Computed values

Sn₇Ge₃ in C2 | DFT-r2SCAN | net moment: 0.00 μB per atom
LiFe₃Pt₂O₉ in P6₃/mcm | r2SCAN+U | net moment: 0.33 μB per atom
Ta3CN in P3m1 | DFT-r2SCAN | net moment: 0.00 μB per atom
BaMnTaN₃ in I4mm | DFT-r2SCAN | net moment: 0.00 μB per atom
Co₃Al in P4/mmm | DFT-r2SCAN | net moment: 1.24 μB per atom
Ta₂MoC₂ in P6₃/mmc | DFT-r2SCAN | net moment: 0.00 μB per atom
LiSm2YTe5 in Fddd | DFT-r2SCAN (remark: 4f moments left out) | net moment: 0.00 μB per atom
Sr₂YMnO₅ in P-42m | r2SCAN+U | net moment: 0.00 μB per atom
Zn2Ni2O5 in P-1 | r2SCAN+U (remark: the magnetic order is undecided) | net moment: 0.22 μB per atom
orthorhombic GdAlO₃ | DFT-r2SCAN | net moment: 0.00 μB per atom
Fe₂CrRuO₆ in R3 | r2SCAN+U | net moment: 0.20 μB per atom
Sr₂VO₄F in P2₁/c | r2SCAN+rVV10 | net moment: 0.00 μB per atom
Ir₂PdGe in Pmc2₁ | DFT-r2SCAN | net moment: 0.00 μB per atom
BaCaPtAs₂ in C2/m | DFT-r2SCAN | net moment: 0.00 μB per atom
Ce₂YH₆ in I4/mmm | DFT-r2SCAN (remark: the magnetic order is undecided) | net moment: 0.00 μB per atom
P2O5 in P21 | r2SCAN+rVV10 | net moment: 0.00 μB per atom
Cu₂O(SeO₄) in C2/m | r2SCAN+U | net moment: 0.00 μB per atom
Cu2CTe3 in P1 | r2SCAN+rVV10 | net moment: 0.00 μB per atom
BeTe in F-43m | DFT-r2SCAN | net moment: 0.00 μB per atom
NaAgCuAuS₂ in I-4m2 | DFT-r2SCAN | net moment: 0.00 μB per atom
SrFe₂O₅ in C2/m | r2SCAN+U (remark: the magnetic order is undecided) | net moment: 0.00 μB per atom
Tl₃In₂O₅(OH)₅ in Pnma | r2SCAN+rVV10 | net moment: 0.00 μB per atom
CsClO4 in P4/n | DFT-r2SCAN | net moment: 0.00 μB per atom
Sc₃Co₃SnSi₂ in P-62m | DFT-r2SCAN | net moment: 0.00 μB per atom